Calculated properties

Formula, Space group, Theory, Result
InAuY, No. 189, "r2SCAN, from the Fermi surface", average plasma frequency 3.37 eV
TlNa2SbS3, No. 198, r2SCAN+rVV10, formation energy per atom -0.85 eV per atom
Ti5Na2O11, No. 12, PBEsol, total (electronic + ionic) dielectric constant 42.6
Tl2ReNCl4, P4mm, the Bethe-Salpeter equation (on r2SCAN's bands), BSE-calculated electron–hole binding energy of the lowest-lying spin-singlet exciton 1.095 eV; energy of the lowest singlet exciton relative to the lowest triplet 389.8 meV